1. an S vacancy with added H near the interface of amorphous HfO2 on monolayer WS2, 1.5 Å into the monolayer WS2 from interface 1: r2SCAN+rVV10 (remark: one site in one model; one charge is only metastable; the passivant doesn't stay bonded at the defect; its depth differs with its charge; the same calculation in HSE06 missed its lab check) E(-1/-2) − E_v, 1L-WS2 1.96 eV